Calculated properties

Q: What does DD-RSH-CAM give for Ni on Ga's site in beta-Ga2O3 [C2/m] (on the 4i site with 6 O neighbours at a mean 2.00 Å)?
A: The distance from the Ni atom to its nearest neighbour, O (charge +1) is 1.90 Å, the displacement of the Ni atom from the lattice site (charge +1) is 0.10 Å, the distance from the Ni atom to its nearest neighbour, O (charge 0) is 1.93 Å, the displacement of the Ni atom from the lattice site (charge 0) is 0.02 Å, the distance from the Ni atom to its nearest neighbour, O (charge -1) is 2.02 Å and the displacement of the Ni atom from the lattice site (charge -1) is 0.04 Å.